Calculated properties

- solid Mo(C11H19N2)O2Cl (C11H19N2 has SMILES CC(C)(C)c1cc(C(C)(C)C)[n-]n1), molecular crystal, space group Cc, 4 formula units per primitive cell: rev-vdW-DF2 mean Mo-O bond length 1.710 Å, mean Mo-Cl bond length 2.306 Å, mean Mo-N bond length 2.075 Å, shortest intermolecular O-N contact 2.76 Å, shortest intermolecular H-H contact 2.11 Å, shortest intermolecular O-H contact 2.46 Å
- solid Mo2(iPr-amd)2(OAc)2, molecular crystal, space group P-1, Z = 1 in the primitive cell: rev-vdW-DF2 mean Mo-O bond length 2.121 Å, mean Mo-N bond length 2.134 Å, mean bridged Mo-Mo distance 2.091 Å, shortest intermolecular N-H contact 2.56 Å, shortest intermolecular C-H contact 2.72 Å, shortest intermolecular H-H contact 2.21 Å